First-principles data

At the r2SCAN level, Ni7Si in Fm-3m shows a spin polarization of the current (negative for minority spin) of 21 %, a minimum plasma frequency over all directions of 4.07 eV, a maximum directional plasma frequency ωp,max of 4.07 eV, a resistivity–mean free path product of 9.9 10⁻¹⁶ Ω m², a resistivity times electron mean free path along the axis where the product is smallest of 9.9 10⁻¹⁶ Ω m² and a ρ × λ (worst-case axis) of 9.9 10⁻¹⁶ Ω m². At the r2SCAN level, CoFeTi in Imma shows a spin polarization of the current (negative for minority spin) of 38 %, a minimum plasma frequency over all directions of 3.54 eV, a maximum directional plasma frequency ωp,max of 3.78 eV, a resistivity–mean free path product of 11.6 10⁻¹⁶ Ω m², a resistivity times electron mean free path along the axis where the product is smallest of 10.6 10⁻¹⁶ Ω m² and a ρ × λ (worst-case axis) of 13.3 10⁻¹⁶ Ω m². According to r2SCAN, Ni2NbTa3 in Fd-3m has a spin polarization of the current (negative for minority spin) of 0.00 %, a minimum plasma frequency over all directions of 2.25 eV, a maximum directional plasma frequency ωp,max of 2.25 eV, a resistivity–mean free path product of 16.2 10⁻¹⁶ Ω m², a resistivity times electron mean free path along the axis where the product is smallest of 16.2 10⁻¹⁶ Ω m² and a ρ × λ (worst-case axis) of 16.2 10⁻¹⁶ Ω m². At the r2SCAN level, C14 Be2Mo shows a spin polarization of the current (negative for minority spin) of 0.00 %, a minimum plasma frequency over all directions of 3.37 eV, a maximum directional plasma frequency ωp,max of 4.51 eV, a resistivity–mean free path product of 15.5 10⁻¹⁶ Ω m², a resistivity times electron mean free path along the axis where the product is smallest of 11.4 10⁻¹⁶ Ω m² and a ρ × λ (worst-case axis) of 18.8 10⁻¹⁶ Ω m². At the r2SCAN level, Co2FeMn in P4/mmm shows a spin polarization of the current (negative for minority spin) of 77 %, a maximum directional plasma frequency ωp,max of 4.48 eV, a resistivity–mean free path product of 14.1 10⁻¹⁶ Ω m², a ρ × λ (worst-case axis) of 14.8 10⁻¹⁶ Ω m², a r.m.s. velocity on the Fermi surface of 4.28 10⁵ m/s and a c-axis plasma frequency of 4.48 eV. According to r2SCAN, AlNiSc in Imma has a spin polarization of the current (negative for minority spin) of 0.00 %, a minimum plasma frequency over all directions of 3.35 eV, a maximum directional plasma frequency ωp,max of 4.66 eV, a resistivity–mean free path product of 13.1 10⁻¹⁶ Ω m², a resistivity times electron mean free path along the axis where the product is smallest of 11.3 10⁻¹⁶ Ω m² and a ρ × λ (worst-case axis) of 18.8 10⁻¹⁶ Ω m². According to r2SCAN, AlGaTi2 in P4/mmm has a spin polarization of the current (negative for minority spin) of 0.00 %, a minimum plasma frequency over all directions of 4.34 eV, a maximum directional plasma frequency ωp,max of 5.12 eV, a resistivity–mean free path product of 9.9 10⁻¹⁶ Ω m², a resistivity times electron mean free path along the axis where the product is smallest of 9.1 10⁻¹⁶ Ω m² and a ρ × λ (worst-case axis) of 11.9 10⁻¹⁶ Ω m². At the r2SCAN level, Fe6Al7 in R-3m shows a spin polarization of the current (negative for minority spin) of 0.00 %, a minimum plasma frequency over all directions of 0.93 eV, a maximum directional plasma frequency ωp,max of 1.00 eV, a resistivity–mean free path product of 78.6 10⁻¹⁶ Ω m², a resistivity times electron mean free path along the axis where the product is smallest of 74.3 10⁻¹⁶ Ω m² and a ρ × λ (worst-case axis) of 88.8 10⁻¹⁶ Ω m².